a-InZnO (In:Zn = 1:3), O atom (bonded to 1 In and 4 Zn; 2.58 Å from the defect) at an O vacancy holding one H (charge -1; as H on metal; the missing O was bonded to 2 In and 2 Zn; nearest metals Zn at 1.8 Å, In at 2.0 Å, In at 2.3 Å, Zn at 2.4 Å and Zn at 3.3 Å) by r²SCAN (remark: not checked against measurements; a learned potential made the glass; it may ionize in a larger cell; metals trap two of the electrons, and in HSE06 such forms are almost never as stable as charge +1; without the cell's charged background, about 0.2 eV higher per unit of positive charge; with the core hole its sign may differ) => O 1s binding energy shift in the initial-state approximation, relative to the O mean in the pristine film 0.00 eV, ΔE_B(O 1s, initial state) with respect to the same site in the defect-free cell 0.15 eV
B2 on the (321) surface of molybdenum by rev-vdW-DF2 => shortest B–Mo bond length between adsorbate and surface 2.17 angstrom, d_B–B of the adsorbed species 1.75 angstrom
cubic Cu (space group Fm3̄m, cubic), constant hydrostatic P = −2 GPa, tension ∥ [100], other σ_ij relaxed, σ and ε referenced to the state under P alone by r²SCAN (remark: past the first instability in r2SCAN) => d(Cu–Cu) (most elongated Cu–Cu bond, tensile strain ε = 37.5%) 2.986 angstrom, d(Cu–Cu) (most elongated Cu–Cu bond, tensile strain ε = 40%) 3.022 angstrom, d(Cu–Cu) (most elongated Cu–Cu bond, tensile strain ε = 42.5%) 3.058 angstrom
SiH2I adsorbed on Si-terminated PtSi(011) (axes b < a < c) precovered with 6.3 Cl per nm², periodic surface cell of 1.58 square nanometres by r2SCAN+rVV10//rev-vdW-DF2 (remark: the same calculation in rev-vdW-DF2 missed its lab check on clean surfaces) => formation energy (gas-phase references: SiH₄, HI, H₂) -0.94 eV, change in adsorbate binding energy from the clean surface (positive = weakened, negative = strengthened) 1.04 eV